Simulation summary

α-cristobalite SiO2(101) with 4.9 single silanols per nm², O atom (in C2H8HfInO3; bonded to Hf and In; accepting an H bond from O) of the adsorbed product of the step Hf-O-H* + InMe3 → Hf-O-InMe2* + CH4 (earlier: HfCl4 binds at O-H and loses Cl as HCl, then H2O replaces the grafted group's Cl with OH, releasing HCl (three times)), coverage 0.61 per nm²
functional: HSE06 ΔSCF on r2SCAN+rVV10 geometries
remark: its lab check passed, but had no case like this; the product may have lower forms
O 1s XPS peak position on a binding-energy scale zeroed at the adsorbate-free surface's vacuum level and calibrated with one measured line: 535.48 eV
O 1s CLS relative to the substrate component: -2.47 eV

hydroxylated (1̄11) surface of monoclinic ZrO₂ with 4.5 bridging OH groups per nm², O atom (bonded to H and C; donating an H bond to O) of intact adsorbed acetic acid, coverage 0.75 per nm²
functional: r2SCAN ΔSCF on r2SCAN+rVV10 geometries
remark: its lab check passed, but had no case like this; at best metastable, as a reacted form is lower; a bond of the surface opens
O 1s XPS peak position on a binding-energy scale zeroed at the adsorbate-free surface's vacuum level and calibrated with one measured line: 537.62 eV
O 1s CLS relative to the substrate component: 2.96 eV
initial-state contribution to the substrate-referenced oxygen 1s binding-energy shift: 1.38 eV
O 1s XPS shift due to final-state effects, measured from the substrate's own peak: 1.58 eV

gaseous hydroxytrimethylsilane (SiMe3(OH)), O atom (bonded to H and Si), isolated molecule
functional: RPBE ΔSCF on r2SCAN+rVV10 geometries
O 1s photoelectron peak position on a vacuum-referenced binding-energy scale calibrated with one experimental line: 538.03 eV
O 1s XPS peak shift in binding energy, referenced to O with 2 bonded H neighbours in H₂O vapour: -1.87 eV

clean (100)-oriented TiN surface, O atom (bonded to C; 5.3 Å above the adsorbate-free surface's top heavy atom) of intact adsorbed Mo(CO)6, coverage 0.86 per nm²
functional: r2SCAN ΔSCF on r2SCAN+rVV10 geometries
remark: its lab check passed, but had no case like this; a charge-transfer final state, so the main line may lie higher
BE(O 1s) relative to the Fermi edge with single-line experimental calibration: 533.68 eV